formula	symmetry	system	method	walk-off angle along the optimal phase-matching direction at 2090 nm [deg]	refractive-index anisotropy at 2090 nm	shortest phase-matching SHG output wavelength [nm]
Cs2TeSe3	Cm	wavelength: 2090	crystal optics for second-harmonic generation (r²SCAN+rVV10's bands, shifted to HSE06's gap)	3.0	0.159	491